Calculated properties

zinc blende InP in F4̄3m, cubic, complex formed by a phosphorus vacancy defect and a silicon atom occupying an indium lattice site, charge 0, atom: P with 1 Si at 2.34 Å and 3 In at 2.57 to 2.59 Å, 2.3 Å from the defect by PBEsol ΔSCF on r2SCAN geometries (remark: such values missed their lab check, which had only other elements; one k-point can split like atoms by about 0.3 eV) -> binding-energy shift of the P 2p photoemission peak from its position in the defect-free material 0.16 eV
zinc blende GaP in F4̄3m, cubic, mercury atom occupying a gallium lattice site, charge -1, atom: P with 3 Ga at 2.32 Å and 1 Hg at 2.49 Å, 2.5 Å from the defect by r2SCAN ΔSCF (remark: such values missed their lab check, which had only other elements; one k-point can split like atoms by about 0.3 eV) -> binding-energy shift of the P 2p photoemission peak from its position in the defect-free material -0.62 eV, initial-state term of ΔEB(P 2p) (defective minus perfect crystal) -0.58 eV, screening contribution to the P 2p binding-energy shift with respect to the pristine crystal -0.04 eV
ZrSiO4 in I41/amd, Al on Si's site next to P on Si's site, charge 0, atom: P with 4 O at 1.54 Å, part of the defect by r2SCAN ΔSCF (remark: such values missed their lab check, which had only other elements) -> ΔEB(P 2p) relative to P_Si (q = +1) -0.27 eV, P 2p initial-state CLS vs. P_Si (q = +1) -0.27 eV, final-state relaxation contribution to the P 2p BE shift (reference: P on the Si sublattice at charge +1) 0.00 eV
quartz-type GeO₂, complex formed by an oxygen vacancy defect and a phosphorus atom occupying a germanium lattice site, charge -1, atom: P with 4 O at 1.48 to 1.59 Å, part of the defect by r2SCAN ΔSCF (remark: such values missed their lab check, which had only other elements) -> ΔEB(P 2p) relative to P_Ge (q = +1) -2.19 eV, P 2p initial-state CLS vs. P_Ge (q = +1) -2.14 eV, final-state relaxation contribution to the P 2p BE shift (reference: P on the Ge sublattice at charge +1) -0.05 eV